First-principles data

Calculations on the neutral point defect V_W (next to 4 Ta and 4 W) in intermetallic TiTaW2 (F-43m) (32-atom cell) with HISS yield a near-Fermi-level density of states (DOS, window half-width ≈ 0.4 eV) of 0.709 states/eV per atom. With rVV10, we obtain for the point defect Sn_Bi in BiCrS3 (bismuth chromium sulfide) (P-1) (1 in 6) (remark: doubtful: the moment doesn't fit the electron count, so bands are partly filled on this k-mesh) a theoretical energy gap between occupied and unoccupied states of 0.000 eV. With r²SCAN+rVV10, we obtain for the (100) face of MoNiSi (molybdenum nickel silicide) (Pnma) (6.0 Å film) an electron work function of 4.86 eV. With HISS, we obtain for a film with its surfaces parallel to the (10-10) planes of Y3PTe2 (about 11 Å thick (on the ordered crystal's own axes), with S for the outermost Te) a theoretical band gap Eg of 0.00 eV. Calculations on intermetallic Sr2La2MgIn3 (R3m) with GGA-PBEsol yield a mean atomic volume of 30.9 A^3/atom. With HSE, we obtain for the point defect Br_S (6-fold site) in Nb3S4 (niobium sulfide) (P6_3/m) (12.5% Br) a near-Fermi-level density of states (DOS, window half-width ≈ 0.4 eV) of 0.174 states/eV per atom. With GGA-PBEsol, we obtain for Mg2CdY3Au2Ag (Amm2) a near-Fermi-level density of states (DOS, window half-width ≈ 0.4 eV) of 0.720 states/eV per atom, a highest Γ-point phonon frequency of the simulation cell of 258.5 1/cm and a mixing energy relative to Mg3Y3Au2Ag and Cd3Y3Au2Ag in the P-62m structure of -9.553 meV per atom. Calculations on AgZn4 (I4/m) with r²SCAN yield a lattice parameter a of 6.154 Å, a lattice constant c of 3.871 Å, a calculated density of 8.367 g/cc, an average nearest-neighbor distance of 2.696 Å and a shortest interatomic distance d_min of 2.681 Å.